Calculated properties

r2SCAN+rVV10 predicts that a surface Ta atom (bonded to H and 10 Ta, and to C and Si of the adsorbate; 0.1 Å above the adsorbate-free surface's top heavy atom) beside reacted SiMe2(NMe2)2 (split into C4H12NSi (on Ta), C2H5N (on Ta) and H (on Ta)) on bare Ta(110) slab (surface coverage 0.81 nm⁻²) (remark: other products may be lower) has a d(Ta–H) of 2.31 angstrom, a length of the shortest tantalum–tantalum bond of 2.82 angstrom, a longest Ta-Ta bond distance of 3.33 angstrom, a r(Ta_surf–C_ads) of 2.78 angstrom and a r(Ta_surf–Si_ads) of 2.80 angstrom.